Computed values

LAK on r²SCAN geometries predicts that a Ga atom (bonded to 4 O; 2.46 Å from the defect) at interstitial H (charge +1; as a hydroxyl; nearest metals Ga at 2.5 Å, Ga at 2.6 Å, In at 2.6 Å, In at 2.7 Å and In at 2.7 Å) in amorphous InGaZnO4 generated with a cooling rate of 3 K/ps (remark: such values missed their lab check; a learned potential made the glass) has a quadrupole coupling C_Q of ⁷¹Ga of 14.7 MHz.